DFT results

Task: estimate the r²SCAN+rVV10 result for H2 adsorbed on amorphous HfO2 with 6.7 OH per nm², carrying the product of Ru(tmm)(CO)3 → Ru(tmm)(CO)2* + CO (surface cell area 1.19 nm²) (remark: one patch of a glass that a learned potential made).
Answer: ΔS_ads (harmonic, 250 °C, 1 bar) -77 J/(mol K)

Q: What does r²SCAN+rVV10 give for the reaction Ru(EtCp)2 → C14H17Ru* + H* (by C-H scission, on the surface's metal atoms; Ru(EtCp)2 = bis(ethylcyclopentadienyl)ruthenium) at a full inhibitor layer of diethyl disulfide (bound by Et2S2 → 2 C2H5S*; 2.8 per nm²), less one molecule per cell, on pristine (100) surface of TiN (surface cell area 1.78 nm²) (remark: not checked against measurements)?
A: The TS energy relative to separated reactants is 1.34 eV, the activation barrier from the adsorbed state is 2.14 eV and the ΔE‡ shift of the TS level by the inhibitor (inhibited − uninhibited, best site on each) is 1.02 eV.